Computed values

1. Mg$_{2}$CoN$_{2}$ (space group C2/m): r2SCAN meta-GGA magnetization M 0.00 Bohr magnetons per atom
2. In6Mn6Y (space group Imm2, #44): r2SCAN meta-GGA magnetization M 0.00 Bohr magnetons per atom
3. YCrFe$_{11}$ (space group Imm2): r2SCAN meta-GGA magnetization M 1.88 Bohr magnetons per atom
4. Fe2Ni8Cu (space group C2/m): r2SCAN meta-GGA magnetization M 1.03 Bohr magnetons per atom
5. Co5Ir3 (space group C2/c): r2SCAN meta-GGA magnetization M 1.35 Bohr magnetons per atom
6. Co$_{5}$Ir$_{4}$ (space group I4/mmm): r2SCAN meta-GGA magnetization M 1.11 Bohr magnetons per atom
7. BaCoF$_{4}$ (space group I4/mcm): r2SCAN+U magnetization M 0.50 Bohr magnetons per atom
8. RbKMnS$_{3}$ (space group P$\bar{1}$): r2SCAN+rVV10 magnetization M 0.00 Bohr magnetons per atom